Calculated properties

* AcMnTeO6 (space group P-31c): BEEF-vdW enthalpy of formation -2.04 eV per atom
* Mg2HgSe2Te (space group Cm): PET-MAD-S 1.6 (machine-learned potential) enthalpy of formation -0.95 eV per atom
* Sr3Ag2Zn2Sb4 (space group P-3m1): optPBE-vdW enthalpy of formation -0.65 eV per atom
* Cu2Sc4AsPSe4 (space group C222): HSE06 hybrid DFT (remark: doubtful: it includes the strain energy of another functional's geometry) enthalpy of formation -1.17 eV per atom